We ran r2SCAN+rVV10//rev-vdW-DF2 on the reaction dmap* → CH3CHCH2N(CH3)CH3* + O* on Ni/Si-terminated NiSi(111) (dmap: 1-dimethylamino-2-propoxide) (remark: the same calculation in rev-vdW-DF2 missed its lab check; further bonds break past the saddle) and found that its activation barrier from the adsorbed reactant is 1.11 eV.
We ran r2SCAN on HSE06 geometries on interstitial nitrogen (N_i) in alpha-quartz silica in P3_221 (charge 0, spin 1/2, about C1 symmetry, nucleus: Si with 4 O at 1.61 Å, 4.23 Å from the atom with the most spin) and found that its net spin on the atom (in its Voronoi cell) is 0.000 electrons.
We ran a collision-limit estimate on PBE0-D3(BJ) on the gas-phase reaction Pb(OiPr)2 → Pb(OiPr) + OiPr (remark: not checked against measurements) and found that its log10 of an upper bound on the high-pressure rate constant in s⁻¹ (200 °C) is -9.8, its log10 of an upper bound on the high-pressure rate constant in s⁻¹ (300 °C) is -4.6 and its log10 of an upper bound on the high-pressure rate constant in s⁻¹ (400 °C) is -1.0.
When the aqueous conversion of [VO(OH)3(H2O)]⁻ (distorted trigonal bipyramidal, doublet) to [VO(OH)3]⁻ (tetrahedral, doublet) (H₂O(l) used to balance the equation) is calculated with r2SCAN-D4/SMD//B3LYP-D4 with no outer waters (remark: not checked against measurements), the standard Gibbs energy change at 25 °C is 10.6 kJ/mol.
We ran HSE06 + one-dimensional multiphonon theory on a missing nitrogen atom (V_N) in w-aluminum nitride (spin-polarized, total moment 1 μB at charge state 0 and 0 μB at charge state -1) (remark: the spin is unsure; such values missed their lab check badly, and real capture can be far faster) and found that its direct multiphonon capture cross-section at 300 K (electron capture at charge 0) is 4.4e-16 cm², its direct multiphonon capture cross-section at 150 K (electron capture at charge 0) is 6.6e-16 cm², its direct multiphonon capture cross-section at 450 K (electron capture at charge 0) is 3.2e-16 cm², its direct multiphonon capture coefficient at 300 K (electron capture at charge 0) is 9.3e-09 cm³/s and its activation energy of the capture cross-section near 300 K (electron capture at charge 0) is -0.02 eV.
We ran HSE06-D3(BJ)//r2SCAN+rVV10 on methylsilane adsorbed on clean Si(100)-p(2×2) with buckled dimers (lateral cell area: 1.18 nm²) (remark: not checked against measurements) and found that its molecular adsorption energy (negative if bound) is -0.73 eV.
We ran HISS on V_O in amorphous In-Ga-Zn-O (In:Ga:Zn = 2:1:2 at. ratio) (161-atom cell, configuration 7, Fermi energy at the conduction band edge, ½O2 reference) (remark: a learned potential made the glass; not checked against measurements) and found that its formation energy at the most stable site (charge 0) is 2.42 eV.
When an F atom (bonded to C; F-C 1.38 Å; one of 2 alike) of intact adsorbed hexafluorobutadiene on clean Ru(0001) surface (coverage 0.99 × 10¹⁴ cm⁻²) is calculated with r2SCAN+rVV10, the height above the adsorbate-free surface's top heavy atom is 3.0 Å.